First-principles data

1. PhEt adsorbed on Mo(110) precovered with 8.0 O per nm², 1.12 nm² cell, PhEt: ethylbenzene: r2SCAN+rVV10//rev-vdW-DF2 (remark: the same calculation in rev-vdW-DF2 missed its lab check on clean surfaces; the layer rearranges into a higher form than its reference, and a lower one may exist) adsorbate binding energy (negative = attractive) -2.41 eV, weakening of adsorption relative to the clean surface (positive if weaker) 0.54 eV
2. SiH2Cl2 adsorbed on Cu(111): optB88-vdW//rev-vdW-DF2 (remark: the same calculation in rev-vdW-DF2 missed its lab check) adsorbate binding energy (negative = attractive) -0.36 eV, formation energy referenced to gas-phase HCl, SiH4 and H2 -2.00 eV
3. MoF5 on the Si-precovered (16.9 atoms nm⁻²), Si-terminated tetragonal MoSi2(112) surface, slab area 1.24 × 10⁻¹⁴ cm² per cell: RPBE//rev-vdW-DF2 (remark: the same calculation in rev-vdW-DF2 missed its lab check on clean surfaces; the surface itself rearranges; the layer rearranges into a lower form than its reference; an adsorbed state may be short-lived; a ligand has nearly left the adsorbed molecule; the layer has a lower arrangement that the search missed) adsorbate binding energy (negative = attractive) -0.94 eV, weakening of adsorption relative to the clean surface (positive if weaker) 0.80 eV
4. AlF3 on Al/Ir-terminated IrAl(110): RPBE//rev-vdW-DF2 (remark: the same calculation in rev-vdW-DF2 missed its lab check) adsorbate binding energy (negative = attractive) -1.54 eV, formation energy referenced to solid Al and gas-phase HF and H2 -5.05 eV